DFT results

PBEsol gives a (10-10) slab of GaNiTi [P-62m, No. 189] (film thickness 17.4 Å) a work function Φ of 4.32 eV.
PBEsol gives a thin film exposing the (111) face of Ir3Nb (approximately 9 Å thick, with Ni on the outermost Ir sites) a work function Φ of 4.74 eV.
PBE+D3(BJ) predicts that an atomically thin sheet of MoTaS2Te2 [Cm, No. 8] (2L) (remark: doubtful) has a work function Φ of 5.02 eV.
PBE predicts that a (100) film of WNb (about 10 Å thick) has a work function Φ of 3.77 eV.
PBE predicts that the (001) surface of CrB [Cmcm] (8.7 Å film) (remark: doubtful) has a work function Φ of 4.60 eV. As measured, CrB (Cmcm) has a work function of 3.03 eV (298 K).
PBE gives a thin film exposing the (001) face of NiSi (nickel monosilicide) (approximately 11 Å thick, with Ge on the outermost Si sites) a work function Φ of 4.45 eV.
PBE+D3(BJ) gives an atomically thin sheet of MoSeTe [Pmn21, No. 31] (1-layer-thick film) a work function Φ of 4.32 eV.
PBE gives a (10-11) slab of C4Si [R-3m, No. 166] (film thickness 9.5 Å) a work function Φ of 5.10 eV.